At the PBEsol ΔSCF on r2SCAN+rVV10 geometries level, a surface O atom (bonded to 3 Zn; 2.7 Å below the adsorbate-free surface's top heavy atom) beside reacted GaMe3 (split into C2H6Ga (on F and O) and CH3 (on Zn)) on fluorinated wurtzite ZnO(10-10) with 11.9 F per nm² (coverage 0.75 per nm²) (remark: its lab check passed, but had no case like this; the surface is metastable, as it has a lower form; other products may be lower) shows a core-level O 1s binding energy (from the vacuum level of the adsorbate-free surface, calibrated to one measured line) of 536.23 eV and a core-level O 1s binding-energy shift (relative to the substrate's own line) of -0.96 eV.

At the B3LYP-D4/C-PCM level, the transition state of neutral hydrolysis of the Al-N bond in Al(OH)2(H2O)-NHAl(OH)2(H2O) (AlN cluster) in aqueous solution (3 further explicit waters, in pure water, hydrolysis; at this point: Al-N breaks) shows a magnitude of the imaginary frequency of 119 cm-1.